Simulation summary

When a slab cut parallel to the (11-20) plane of InNbS₂ (thickness t ≈ 8 Å) is calculated with PBEsol, the work function Φ is 4.1 eV.
We ran HSE06 on a (10-10)-oriented AlMo₄Nb₂Ti surface (space group R-3m) (film 3.9 angstroms in thickness) and found that its work function Φ is 3.8 eV.
When the (0001) surface of Pd8AuSn6 (space group R-3) (10.9 Å film) is calculated with BEEF-vdW, the work function Φ is 4.6 eV.
We ran PBEsol on a (11-20)-oriented AuNi₂PtSc₄ surface (space group R-3m) (film 6.8 angstroms in thickness) and found that its work function Φ is 3.6 eV.
When a slab cut parallel to the (0001) plane of Cu₃Sn (thickness of about 8 Å, with substitution of the outermost Sn by Al) is calculated with LDA, the work function Φ is 5.0 eV.
When a (010)-oriented AlCaNi surface (space group Pbcm) (film 15.0 angstroms in thickness) is calculated with vdW-DF2, the work function Φ is 3.4 eV.
When a (110)-oriented MnPd₄ surface (space group I4/m) (film 8.6 angstroms in thickness) is calculated with HSE06 (remark: not the ground state), the work function Φ is 4.8 eV.
When the (100) surface of Au3Sn4 (space group C2/m) (7.5 Å film) is calculated with r2SCAN, the work function Φ is 4.3 eV.